Calculated properties

K₂P₃ (#70), neutral vacant K site (Va(K)) (10-fold site), 40-site supercell
functional: TASK
net spin magnetisation per cell: 1 μ_B
largest local spin magnetic moment μ_spin: 0.087 μ_B

KAuBr3 (C2/m)
functional: r2SCAN+SOC
remark: doubtful: it includes the strain energy of another functional's geometry
formation energy per atom: -1.1 eV atom⁻¹

Mg₁₄GaSn (#123)
functional: DFT (r2SCAN)
lattice parameter a: 6.277 Å
lattice parameter c: 8.928 Å

CsBeF3 (P212121), (100) surface, 9.6 Å film
functional: DFT (PBEsol)
ionization potential: 6.9 eV

Ag₄Cd₂SiGeS₈ (#6)
functional: CAM-B3LYP
strong-absorption edge at α = 10 × 10⁴ cm⁻¹: 5.692 eV
optical reflectivity at a wavelength of 589 nm: 12.58 %
index of refraction n for 589 nm light: 2.099
extinction coefficient at 589 nm: 0.000
index of refraction n for 193 nm light: 2.690
extinction coefficient at 193 nm: 0.327

Ag3CuAl2, (110) film, about 9 Å thick (on the ordered crystal's own axes), with Ir for the outermost Ag
functional: hybrid DFT (HSE06)
vacuum work function: 4.7 eV

Pd₇Cu (#225)
functional: HSE03
N(E) within ~0.4 eV of EF: 1.034 states/eV per atom

WMo₅Ir₄Pt₂ (#25), neutral vacant Mo site (Va(Mo)) (site 1 of 5), 48-site supercell
functional: DFT (r2SCAN)
mean outward NN displacement Δr around the defect: -0.016 Å
greatest distance moved by any host atom: 0.059 Å

In3Ga5Se4S4 (Pm)
functional: PBEsol+D3
remark: doubtful: it includes the strain energy of another functional's geometry
formation energy per atom: -0.6 eV atom⁻¹

RhPtNi₂Ge₂ (#99), substitutional Al on the Ge site (Al(Ge)) (next to 4 Ni, 4 Pt and 1 Rh), x_Al = 12.5%
functional: TM
N(E) within ~0.4 eV of EF: 0.565 states/eV per atom

Ta4Ga2N (Pbam), (100) surface, 7.2 Å film
functional: r2SCAN+SOC
N(E) within ~0.2 eV of EF: 0.615 states/eV per atom

MnC₂O₆ (#148), 2D slab, 2-layer-thick film
functional: DFT (LDA)
calculated bandgap: 1.5 eV